Computed values

- GaAl2(PO4)3 in C2: r2SCAN meta-GGA occupation n_4s per Ga atom 0.5, occupied Ga 4s band center relative to the valence band maximum -7.18 eV, occupation n_4p per Ga atom 0.8, occupied Ga 4p band center relative to the valence band maximum -4.37 eV, occupation n_3p per Al atom 0.7, occupied Al 3p band center relative to the valence band maximum -4.32 eV